First-principles data

- low-density non-crystalline InGaZnO$_{4}$ (mass density 4.75 g/cm³), In atom (neighbours O at 2.11, 2.21, 2.23, 2.24 and 2.26 Å; nearest metal Zn at 2.96 Å; 1.99 Å from the defect) at an O vacancy holding one H (charge 0; as H on metal; the missing O was bonded to 3 In; nearest metals In at 1.8 Å, In at 2.0 Å, In at 2.2 Å, Zn at 3.1 Å and Zn at 3.3 Å): r2SCAN (remark: a learned potential made the glass; it may ionize in a larger cell; this form is never the stable one in HSE06) atomic s spin population ρ$_{s}$ in the PAW sphere 0.051 electrons, α minus β p-electron population in the atom's PAW sphere 0.037 electrons, d-projected spin population within the atomic PAW sphere 0.011 electrons